Calculated properties

We ran r2SCAN on intermetallic FePt₄AgGa₂ [#123] (remark: not the ground state) and found that its density of states within about 0.2 eV of the Fermi energy is 0.369 states/eV per atom, its spin polarization ratio near the Fermi energy is -39.53 % and its maximum site-projected spin moment is 3.283 Bohr magnetons.
When Au6ZnGa [P-6m2] is calculated with SOGGA11, the density of states within about 0.2 eV of the Fermi energy is 0.318 states/eV per atom.
We ran WC on intermetallic Co₄CuAl₅ [#166] and found that its density of states within about 0.2 eV of the Fermi energy is 0.549 states/eV per atom.
When Zr₂Ru₆C (zirconium ruthenium carbide) [#225] is calculated with AM05, the density of states within about 0.2 eV of the Fermi energy is 0.970 states/eV per atom.
We ran LDA on NbSSe [#156] (at the lattice parameters of MoSSe) and found that its density of states within about 0.2 eV of the Fermi energy is 0.918 states/eV per atom.
We ran SCAN+rVV10 on Cd₂ZnSb₂ (cadmium zinc antimonide) [#156] and found that its density of states within about 0.2 eV of the Fermi energy is 0.272 states/eV per atom.
We ran WC on PdSn [Pnma] (-1.6% uniaxial strain along [010]) and found that its density of states within about 0.2 eV of the Fermi energy is 0.246 states/eV per atom.
When intermetallic Ni₃AuInBi [#187] (at the lattice parameters of Ni₃CuInBi) is calculated with HISS+SOC, the density of states within about 0.2 eV of the Fermi energy is 0.289 states/eV per atom.